[PBE0-D3(BJ)//ωB97X-D3(BJ)] gaseous AsH2, name: arsenic dihydride: IP_ad = 9.49 eV